NaLiBeGeSe4 in I-4, +1% uniaxial strain along [001], other dimensions held
functional: revTPSS
electron band mass: 0.70 m₀

Pb2ZnO2Cl2 in C2/m
functional: DFT-LDA
electron band mass: 0.43 m₀

thiourea (CH4N2S) in Pnma, #62, under an applied pressure of 6 GPa
functional: rVV10
electron band mass: 1.22 m₀

LaInHgS3 in Cmcm, -1% uniaxial strain along [100]
functional: r²SCAN
electron band mass: 0.48 m₀

C2N2O6S2 in C2/c, #15, under an applied pressure of 1.5 GPa
functional: rVV10
electron band mass: 2.69 m₀

Al3Sc2BN6 in R3, #146, +3% (0001) biaxial strain
functional: SOGGA
electron band mass: 0.91 m₀

YBrClI in P-1, #2, -1% strain applied along the [010] axis
functional: DFT-LDA
remark: doubtful
electron band mass: 1.30 m₀

Mg4SSe3 in Pmm2, #25
functional: HSE
electron band mass: 0.22 m₀

HgLi2GeS2Se2 in Fmm2, #42, -2% (001) biaxial strain
functional: r²SCAN
electron band mass: 0.20 m₀

SnBrCl in Cmmm
functional: rev-vdW-DF2
electron band mass: 0.30 m₀

CdHgGe2P3As in P1
functional: r²SCAN
electron band mass: 0.05 m₀

Pb5S2SeTe2 in I4mm, #107
functional: DFT-LDA
electron band mass: 1.72 m₀

RhTeBr in R3m, #160
functional: rVV10
electron band mass: 0.62 m₀

Zn5In2S8 in I-4m2, +1.6% uniaxial strain along [110], other dimensions held
functional: r²SCAN
electron band mass: 0.20 m₀

CrGe2 in P6222
functional: r²SCAN
remark: doubtful
electron band mass: 2.31 m₀

ZnAg2F4 in Aem2, #39
functional: GGA-PBEsol
electron band mass: 0.63 m₀

InGaCl6 in C2
functional: rev-vdW-DF2
electron band mass: 0.50 m₀

C18H10Se2 in P2_1/c, #14
functional: HSE06+D3(BJ)
remark: doubtful
electron band mass: 3.51 m₀

alpha-GeSe, -0.75% strain applied along the [010] axis
functional: TM
electron band mass: 0.25 m₀

GaBr2 in C2/m, at 3 GPa
functional: SOGGA11
electron band mass: 0.40 m₀

AlGaCu2Te2Se2 in C2, #5
functional: LDA+U
electron band mass: 0.08 m₀

Cd4GeSiO8 in P2/m, #10
functional: HSE
electron band mass: 0.23 m₀

MgPbSe2 in Pmc2_1, #26, at the lattice parameters of PbCdSe2
functional: GGA-PBEsol
electron band mass: 0.55 m₀

La2SiO5 in C2/c, +3% biaxial strain in the (001) plane, other dimensions held
functional: GGA-PBEsol
electron band mass: 0.68 m₀

CdCu2SiS2Se2 in Fmm2, #42
functional: OFR2
electron band mass: 0.15 m₀

MgPbSSe in R-3m, #166
functional: GGA-PBEsol
electron band mass: 0.30 m₀

C28H30O2S2 in P-1
functional: HSE06+D3
electron band mass: 2.49 m₀

CdS in I-4m2, on the lattice of MnS
functional: HSE03
electron band mass: 0.17 m₀
observed: unstrained CdS (P63mc): electron mass 0.2 m_e (300 K)

B6P5As in Cm, #8
functional: BEEF-vdW
remark: doubtful
electron band mass: 0.32 m₀

Mg2SiS4 in P-3m1, #164, -1% strain applied along the [11-20] axis
functional: r²SCAN
electron band mass: 0.34 m₀

AlGaS3 in Cmc2_1, #36
functional: rev-vdW-DF2
electron band mass: 0.46 m₀

Mg3Sr2BaO6 in C2, #5, +4.5% [100]/[010] shear strain
functional: HSE
electron band mass: 0.41 m₀